Calculated properties

| formula | space group | case | functional | result |
|---|---|---|---|---|
| Cu<sub>5</sub>Co<sub>3</sub>Ni<sub>6</sub> | Cm | - | r²SCAN | computed electronic band gap 0.0 eV |
| ordered Cd<sub>0.6</sub>Zn<sub>0.4</sub>Te | R3m | - | r²SCAN | harmonic average of the effective mass of holes over crystal directions 0.241 m₀ |
| TaNi2Al5 | I4/mmm | - | PBEsol | elastic tensor component C<sub>33</sub> 234.9 GPa; elastic tensor component C<sub>44</sub> 110.4 GPa; Poisson's ratio (Voigt–Reuss–Hill average) 0.247; aggregate compressional wave velocity V<sub>P</sub> 6.433 km/s; speed of sound (shear waves, polycrystal) 3.728 km/s; Θ<sub>D</sub> (elastic) 514.9 K |
| Sc2Re2BC2 | P1 | - | r²SCAN | volume 13 Å³/atom |
| Sc2CuGaO5 | P3m1 | - | rev-vdW-DF2 | formation energy from the elements -2.5 eV per atom |
| MgCdZnSe<sub>3</sub> | P6<sub>3</sub>mc | at 3 GPa | HSE06 | computed minimum direct energy gap 2.271 eV; median photon energy hν for optical transitions 6.898 eV |
| La4Pd3Rh | P-1 | -1% biaxial strain in the (001) plane | HSE06 | computed electronic band gap 0.0 eV |
| LuCuCdAs<sub>2</sub> | P3m1 | - | PET-MAD-S 1.6 (machine-learned potential) | volume 22 Å³/atom |
| Fe<sub>2</sub>Pd | P-3m1 | on the lattice of Fe2Ni | HSE12 | computed electronic band gap 0.0 eV |
| MgS | R3m | - | PBEsol | electron effective mass m* 0.25 m₀ |
| Ba<sub>2</sub>PdSe | R-3m | - | rMS-RPBEl | electron effective mass m* 0.32 m₀ |
| LiY<sub>2</sub>RuO<sub>6</sub> | C2/m | - | PET-OMat-S+D3(BJ) (machine-learned potential) | volume 11 Å³/atom |